* polar o-Hf₀.₅Zr₀.₅O₂ with 12.5% of the cations replaced by Ce, 0% biaxial strain relative to the polar phase's (001) plane, lowest-energy orientation for this phase, one Hf₁₄Zr₁₄Ce₄O₆₄ SQS cell: r2SCAN+rVV10 (remark: not checked against measurements) energy relative to the polar Pca21 film 0.0 meV per formula unit
* N replacing O near the interface between an Al₂O₃ overlayer and GaN(0001), in a-Al₂O₃, 1.1 Å from interface 1 with the Ga face (0001) of GaN, bonded to 2 Al and 1 Ga: TASK (remark: one site in one model; a metastable level in HSE06; the glass itself may hold the carrier; includes a wider rearrangement of the stack; its depth differs with its charge; the same calculation in HSE06 missed its lab check) transition level above valence band of GaN (+2/+1) 0.16 eV
* H⁺ release from [Sn(C₂H₈NO)(OH)(H₂O)₃]²⁺ yielding [Sn(C₂H₇NO)(OH)(H₂O)]⁺ + 2 H₂O in water, ligand, in any protonation state: ethanolamine: DLPNO-CCSD(T)/CBS//B3LYP-D4 plus ωB97M-V/SMD solvation with no outer waters and a literature proton hydration energy (remark: the same calculation in ωB97M-V/SMD missed its lab check; the method's mean absolute error on like measurements is 4.4 log units) pKa at 25 °C -1.9
* a 6-atom Co cluster on bare hexagonal La2O3(0001), unreacted with the surface: r2SCAN+rVV10 (remark: this method missed its lab check) energy of the heaped or upright form less the flat-lying form -0.43 eV
* amorphous In-Ga-Zn-O (In:Ga:Zn = 1:4:1), O atom (bonded to 1 In and 2 Ga at 1.86 to 2.12 Å), no defects, quench #8: r2SCAN with semicore states (remark: such values missed their lab check; a learned potential made the glass) quadrupole coupling C_Q of ¹⁷O 6.37 MHz
* silicon nitride wet-etch step in which aqueous H₃O⁺ breaks the Si-N bond of the model cluster Si(NHSiH₃)(OH)₂-NHSiH₃ by acid hydrolysis, with 3 extra explicit water molecules and 1 M etchant, via an associative route: LC-ωPBE-D3(BJ)/SMD//B3LYP-D4 (remark: this method missed its lab check) Gibbs energy of the first transition state relative to the separated reactants (Si-O forms, 25 °C) 48.2 kJ/mol, Gibbs energy of the third intermediate relative to the separated reactants (adduct, 25 °C) 45.1 kJ/mol, Gibbs energy of the fourth intermediate relative to the separated reactants (adduct, 25 °C) -5.1 kJ/mol
* hexagonal Laves phase Os₂Y: DFT-PBEsol (remark: not checked against measurements; the lattice has imaginary phonons at 295 K in one or more functionals) ballistic conductance per area (across the (0001) plane) 0.902 ×10¹⁵ S/m², ballistic conductance per area (across the (10-10) plane) 0.623 ×10¹⁵ S/m², ballistic conductance per area (across the (11-20) plane) 0.632 ×10¹⁵ S/m², ballistic conductance per area (across the (10-11) plane) 0.743 ×10¹⁵ S/m², ballistic conductance per area (mean over all planes) 0.765 ×10¹⁵ S/m²
* fifth transition state in the aqueous cleavage of the Si-O bond of SiF3-OSi(OH)3 (a cluster model of SiO2) by OH⁻, 6 further explicit waters, etchant at 1 mol/L, associative path; at this point: H transfer: ωB97M-V/SMD//B3LYP-D4 Si-O Wiberg bond order (bond to the leaving group) 0.40, intrinsic atomic orbital charge on the central Si 1.92 e, intrinsic atomic orbital charge on the leaving O -0.93 e
* hydroxylated (101) face of α-cristobalite SiO₂ with 4.9 OH nm⁻² present as single silanols, band of the O-H stretch of weakly hydrogen-bonded OH bonded to Si (the lower in wavenumber of 2 such; one mode per cell) at the reacting site before the step O-H* + Ru(EtCp)(dmpd) → O-Ru(dmpd)* + EtCpH (dmpd = 2,4-dimethylpentadienyl), lateral cell size 1.6 nm²: DFT-PBEsol (remark: not checked against measurements) infrared intensity (per cell, field normal to the surface) 15 km/mol
* gaseous RuMeCl2, name: dichloro(methyl)ruthenium: binary-encounter-Bethe (BEB) theory on G0W0 levels//ωB97X-D3(BJ) (remark: not checked against measurements) total electron-impact ionization cross section at 70 eV 15.9 Å², total electron-impact ionization cross section at 100 eV 15.4 Å², total electron-impact ionization cross section at 200 eV 12.1 Å², total electron-impact ionization cross section at 500 eV 7.07 Å², total electron-impact ionization cross section at 1000 eV 4.28 Å²
* interstitial F in amorphous InGaZnO4 (cooled at 3 K/ps), mean over sites: HISS (remark: a learned potential made the glass; not checked against measurements; a lower hop is often missed; one hop doesn't show how mobile it is) lowest single-hop barrier (charge -1, F moves to another place) 1.03 eV
* SiO₂/4H-SiC(112̄0), C vacancy (charge 0; 2.2 Å into the 4H-SiC from the interface; nearest its centre are O at 0.4 Å, Si at 1.9 Å and Si at 1.9 Å) in a stack: PBEsol on HSE06 geometries (remark: atoms' shifts narrowly missed their lab check; one small model of the interface; atoms move off their sites) initial-state C 1s binding-energy shift caused by the defect (mean over 2 atoms 3.0 Å from the defect's centre) 0.20 eV, initial-state Si 2p binding-energy shift caused by the defect (one atom 3.0 Å from the defect's centre) -0.31 eV, initial-state Si 2p binding-energy shift caused by the defect (one atom 3.1 Å from the defect's centre) 0.37 eV, initial-state C 1s binding-energy shift caused by the defect (one atom 3.1 Å from the defect's centre, the 3rd highest in value of 3 sorts there) -0.23 eV, initial-state C 1s binding-energy shift caused by the defect (one atom 3.1 Å from the defect's centre, the 2nd highest in value of 3 sorts there) -0.03 eV, initial-state C 1s binding-energy shift caused by the defect (mean over 2 atoms 3.1 Å from the defect's centre, the highest in value of 3 sorts there) 0.12 eV
* zinc-blende aluminum arsenide, substitutional O impurity at the As site adjacent to a substitutional O impurity at the As site (O_As–O_As), charge +2, C2v symmetry, local vibrational mode: the 4th highest of 10 found about its light atoms, shared by the defect's O and O: DFT-r2SCAN (remark: further local modes may be missing) angle of the motion from a ⟨110⟩ direction (for one of the defect's two O) 1 degrees
* the aqueous oxidation of the Si-Si bond of SiF2-Si on an edge of a ten-atom cage cut from silicon and capped with H, as on a (100) face (a cluster model of silicon) by H2O2 with HCl, 3 further explicit waters, etchant at 1 mol/L, its parts already together, multistep oxidation: PBE0-D3(BJ)/SMD//B3LYP-D4 (remark: this method missed its lab check; the change with temperature is unreliable) log10 of the Eyring rate per bond in s⁻¹ (80 °C, 1 mol/L of preassociated etchant) 0.6
* β-silicon nitride, substitutional C impurity at the Si site adjacent to a substitutional Hf impurity at the Si site (C_Si–Hf_Si), charge +1, spin 1/2, about C1 symmetry, nucleus: Hf with 5 N at 1.99 to 2.78 Å, part of the defect, 3.22 Å from the atom with the most spin: PBEsol on HSE06 geometries (remark: the isotropic part lacks core polarization) isotropic ¹⁷⁷Hf hyperfine coupling a -6.35 MHz, axial ¹⁷⁷Hf hyperfine coupling b (A∥ = a + 2b) -0.24 MHz
* AlMo₃ (space group Pm3̄n, #223), vacancy-mediated migration of Sc, Mo-site substitutional–vacancy pair, vacancy also on the Mo site: PBEsol on r2SCAN geometries (remark: the same calculation in r2SCAN missed its lab check; an upper bound) activation energy of diffusion at a fixed vacancy concentration 3.19 eV
* AlH3 adsorbed on Pt(111): rev-vdW-DF2 shortest bond from adsorbate Al to surface Pt 2.41 Å, shortest bond from adsorbate H to surface Pt 1.63 Å, longest Al-H bond length within the adsorbate 1.96 Å
* wurtzite gallium nitride, substitutional B impurity at the Ga site adjacent to a substitutional Be impurity at the Ga site (B_Ga–Be_Ga), charge 0, spin 1/2, about Cs symmetry, nucleus: Ga with 4 N at 1.94 to 2.00 Å, 2.81 Å from the atom with the most spin: DFT-HSE06 (remark: the isotropic part lacks core polarization) isotropic ⁶⁹Ga hyperfine coupling a -5.10 MHz, axial ⁶⁹Ga hyperfine coupling b (A∥ = a + 2b) 0.43 MHz
* shorted metal-ferroelectric-metal structure of Pca2_1 Hf₀.₅Zr₀.₅O₂(001) with O-terminated IrO₂(100) as top and bottom electrodes, 8 cation planes thick, ordered alloy, rutile IrO2 strained to fit the film, abrupt single-domain model, polarization counted from cubic fluorite, with 1/2 O added and 1/2 H added for each outermost cation at its top interface: TASK on r2SCAN+rVV10 geometries (remark: not checked against measurements; sensitive to spin; such voltages were far off in lab checks, mostly with the wrong sign) built-in voltage (top electron barrier minus bottom, at zero displacement field) 1.63 V
* free-standing ZrO₂ slab (parent phase: monoclinic P21/c, orientation: (1̄11), cation layers: 6), with 2 H2O taken up on each face, doped with 1 Al for Zr and 1 interstitial H per 44 Å² cell, dopants in the second cation layer: PBEsol on r2SCAN+rVV10 geometries (remark: the same calculation in r2SCAN+rVV10 missed its lab check) segregation energy from the film's middle (negative if favorable) -0.104 eV per Al
* SiH₄/RhSi(011) (MnP-type, b < a < c setting, Si-terminated) with 15.2 Si/nm² preadsorbed, simulation cell of 1.58 nm² in the surface plane: optB88-vdW//rev-vdW-DF2 (remark: the same calculation in rev-vdW-DF2 missed its lab check on clean surfaces; it binds differently on the clean surface) change in adsorption energy from the clean surface (positive if weaker) 0.02 eV
* single In atom adsorbed on clean InP(110), no chemical reaction with the support: rev-vdW-DF2 (remark: the same calculation in r2SCAN+rVV10 missed its lab check) binding energy against the free atom (positive if bound) 1.98 eV
* rupture of the Si–Br bond of the post-halogen-etch silicon model cluster Si(SiH₃)₃–Br by HF(aq), with 6 extra explicit water molecules and 1 M etchant, via an associative route: ωB97M-V/SMD//B3LYP-D4 (remark: this method missed its lab check; rough, as its top isn't a saddle) gas-phase electronic part of the Gibbs energy barrier at 25 °C -29.7 kJ/mol, continuum solvation part of the Gibbs energy barrier at 25 °C 2.3 kJ/mol, zero-point part of the Gibbs energy barrier at 25 °C 8.1 kJ/mol, thermal enthalpy part of the Gibbs energy barrier at 25 °C 1.5 kJ/mol, entropic (-TΔS) part of the Gibbs energy barrier at 25 °C 51.6 kJ/mol
* otherwise H-covered Ge(110), band of the Ge-H stretch of GeH bonded to three Ge (2 modes per cell) beside the reacting site before the step BH3(g) → BH2* + H* (at two bonded surface atoms (bare Ge and bare Ge)), 1.4 nm² cell: DFT-PBEsol harmonic wavenumber (intensity-weighted mean) 1973 cm-1
* hydroxylated (001) surface of anatase TiO₂ with 4.7 terminal OH groups per nm², surface O atom (bonded to H and Ti, and to Ti of the adsorbate; 0.3 Å above the adsorbate-free surface's top heavy atom) beside the adsorbed product of the step O-H* + TiI4 → O-TiI3* + HI, adsorbate coverage of 0.78 per nm²: r2SCAN ΔSCF on r2SCAN+rVV10 geometries (remark: its lab check passed, but had no case like this; the real surface's full reconstruction is left out; the product may have lower forms) core-level O 1s binding energy (from the vacuum level of the adsorbate-free surface, calibrated to one measured line) 537.19 eV, core-level O 1s binding-energy shift (relative to the substrate's own line) 1.54 eV, initial-state part of the O 1s shift (relative to the substrate's own line) 0.51 eV, final-state (screening) part of the O 1s shift (relative to the substrate's own line) 1.03 eV
* amorphous In-Ga-Zn-O (In:Ga:Zn = 2:1:2), Zn atom (bonded to 4 O; 2.60 Å from the defect) at an O vacancy (charge 0; the missing O was bonded to 1 Ga and 3 Zn; nearest metals Zn at 1.2 Å, Ga at 1.9 Å, Zn at 2.3 Å, Zn at 2.6 Å and Zn at 3.6 Å): DFT-r2SCAN (remark: such values missed their lab check; a learned potential made the glass) quadrupole coupling C_Q of ⁶⁷Zn -31.5 MHz, field-gradient asymmetry η 0.26
* hydrogen-terminated Si₀.₅Ge₀.₅(100) (2×1 reconstruction, one hydrogen atom at each end of every dimer), band of the antisymmetric C-H stretch of CH3 bonded to C (6 modes per cell) at the reacting site after the step Si-H* + Hf(NEtMe)4 → Si-Hf(NEtMe)3* + HNEtMe, lateral cell size 1.2 nm²: r2SCAN+rVV10 (remark: one random arrangement of the alloy; the product may have lower forms) harmonic wavenumber (intensity-weighted mean) 3093 cm-1, anharmonic wavenumber (Morse estimate) 2964 cm-1, harmonic wavenumber with D in place of H 2291 cm-1
* reaction Al(CH3)2Cl* → Al(CH3)Cl* + CH3* on Al-terminated RuAl(100) precovered with 1.9 dmbd per nm², 1.61 nm² cell, dmbd: 2,3-dimethylbutadiene: RPBE//rev-vdW-DF2 activation barrier from the adsorbed reactant 0.81 eV, energy of the transition state relative to the gas-phase reactant 0.78 eV
* I_Se-doped wurtzite CdSe (P63mc, 1.39% of Se sites, 2.4×10²⁰ cm⁻³), ordered doping with neutral centers, lattice parameters constrained to undoped r2SCAN+rVV10 values, excluding spin-orbit coupling: TASK on r2SCAN geometries (remark: not checked against measurements) Fermi level above the conduction band edge (undoped host with as many electrons in rigid bands) 0.683 eV, density of states at the Fermi level (undoped host with as many electrons in rigid bands) 7.1e+20 per eV per cm³
* amorphous HfO₂ with 6.7 OH groups/nm², N atom (in C6H17HfN2O; bonded to 2 C and Hf; one of 2 alike) of the adsorbed product of the step O-Hf(NEtMe)3* + H2O → O-Hf(NEtMe)2(OH)* + HNEtMe (earlier: Hf(NEtMe)4 binds at O-H and loses NEtMe as HNEtMe), adsorbate coverage of 0.84 per nm²: r2SCAN on r2SCAN+rVV10 geometries (remark: one small patch, and a learned potential made the glass; the product may have lower forms) Bader charge of N (ground state) -1.30 e, Bader charge of N (with the core hole, counting its charge) -1.21 e, adsorbate's gain of Bader electrons with the core hole (which overstates the charge transfer) 0.16, range of the initial-state N 1s shifts over the like atoms (highest less lowest) 0.26 eV
* gaseous CdI2, name: cadmium diiodide: binary-encounter-Bethe (BEB) theory on G0W0 levels//ωB97X-D3(BJ) (remark: not checked against measurements) total electron-impact ionization cross section at 10 eV 0.0668 Å², total electron-impact ionization cross section at 12 eV 1.79 Å², total electron-impact ionization cross section at 15 eV 4.74 Å², total electron-impact ionization cross section at 20 eV 8.29 Å², total electron-impact ionization cross section at 30 eV 12.6 Å², total electron-impact ionization cross section at 50 eV 15.1 Å²
* ditungsten nitride (space group I4₁/amd, #141), isolated 0.75 nm thick (101) slab, 12 atomic planes, top and bottom surfaces W-terminated, each truncated 0.94 Å outside the adjacent N/W plane: DFT-r2SCAN (remark: not checked against measurements; magnetic here, unlike the bulk, perhaps spuriously) excess energy over the bulk crystal (0 K) 0.642 eV/atom, excess energy per nominal surface area (0 K) 3.21 J/m²